Computed values

| crystal | space group | system | method | interatomic distance for the most elongated W–W neighbor pair under 12.5% tensile strain [Å] | interatomic distance for the most elongated W–W neighbor pair under 15% tensile strain [Å] | interatomic distance for the most elongated W–W neighbor pair under 17.5% tensile strain [Å] | interatomic distance for the most elongated W–W neighbor pair under 20% tensile strain [Å] |
|---|---|---|---|---|---|---|---|
| W | Im-3m | ordered substitutional alloy with Bi occupying 1/16 of the W sites, charge-neutral W15Bi cell with Pm-3m symmetry, uniaxial tensile loading along [100], all other stress components relaxed to zero | r2SCAN meta-GGA | 3.757 | 3.860 | 3.963 | 4.026 |